Computed values

Compound; Space group; Method; Heat of formation [eV per atom]
Sr2TiGeO6; #123; r²SCAN; -2.95
Zr6IrTe2; #189; r²SCAN; -0.78
Ba3YIn2O4; #129; r²SCAN; -2.42
YCuO2; #59; r²SCAN+U; -2.53
TaVNiPt5; #123; r²SCAN; -0.59
Cs2HgSiTe4; #2; r²SCAN+rVV10; -0.67
MoB2O6; #5; r²SCAN; -2.27
Co3Ni2CuTe2; #156; r²SCAN; 0.01
Ca8Ni15O20(PO6)(O2)7; Pm; r²SCAN+U; -1.44
Hf3WOs2N; Fd-3m; r²SCAN; -0.94
MgSb2O5; #2; r²SCAN; -1.72
Ti8C7; #212; r²SCAN; -0.99
Ta3IrGe2C; #227; r²SCAN; -0.52
GaSnTaO6; #60; HSE; -2.23
MgNi2P2; #139; r²SCAN; -0.59
Lu8Si4O19(O2); #1; r²SCAN; -3.47